compound  space group  system  functional  result
Sn5La4Si2  P2/m, no. 10  -  r²SCAN  net magnetic moment μ 0.0 μB per atom
Y2SrF8  C2/m, no. 12  -  r²SCAN  net magnetic moment μ 0.0 μB per atom
Nb2TiCdO8  P2, no. 3  (011)-oriented surface  r²SCAN  surface formation energy 1.2 J/m2
FeNa2KO3  Pnma, no. 62  -  r2SCAN+U  heat of formation -1.7 eV atom⁻¹